Computed values

Compound & Symmetry & Case & Functional & Result \\
\hline
Al7As4Sb3 & R3 & +2.4% uniaxial strain along [0001] & DFT-HSE06 & unit-cell parameter a 10.96 angstrom; c 10.44 angstrom; density 3.915 g/cm^3; average nearest-neighbor distance 2.516 angstrom; shortest center-to-vertex distance in the Sb coordination polyhedron 2.641 angstrom; maximum distance from Sb to its first-shell neighbors 2.685 angstrom \\
ZrTaCSn & P-3m1 & - & DFT-r2SCAN & unit-cell parameter a 3.327 angstrom; c 14.09 angstrom; density 9.912 g/cm^3; average nearest-neighbor distance 2.435 angstrom \\
In3P2Sb & I4/mmm & - & DFT-r2SCAN & unit-cell parameter a 4.060 angstrom; c 17.03 angstrom; density 6.247 g/cm^3; average nearest-neighbor distance 2.729 angstrom; shortest center-to-vertex distance in the Sb coordination polyhedron 2.871 angstrom; maximum distance from Sb to its first-shell neighbors 3.003 angstrom \\
XeC2O4F2 & C2/m & under 1.5 GPa pressure & rVV10 & unit-cell parameter a 6.121 angstrom; cell parameter along the b axis 9.693 angstrom; c 4.642 angstrom; density 3.108 g/cm^3; average nearest-neighbor distance 1.466 angstrom; shortest center-to-vertex distance in the F coordination polyhedron 2.055 angstrom \\